Ru [Fm-3m] ((111) biaxial tension, equal in-plane strains, zero out-of-plane normal stress) was studied in DFT-r2SCAN (remark: run without spin, though a magnetic state lies lower at the highest stress; past the first instability in r2SCAN), where its lowest phonon frequency at 4% biaxial strain (small-supercell wavevectors, translational modes excluded, negative if imaginary) equals -2.35 THz, its lowest phonon frequency at 8% biaxial strain (small-supercell wavevectors, translational modes excluded, negative if imaginary) equals -5.23 THz and its lowest phonon frequency at 12% biaxial strain (small-supercell wavevectors, translational modes excluded, negative if imaginary) equals -6.61 THz.
Within DFT-r2SCAN, TaAl₃ [I4/mmm] (D0₂₂, uniaxial tension along [100], other stresses relaxed) (remark: past the first instability in r2SCAN) is found to have a lowest vibrational frequency of a small supercell strained 13.8% in tension (rigid translations removed, imaginary shown as negative) of -0.68 THz.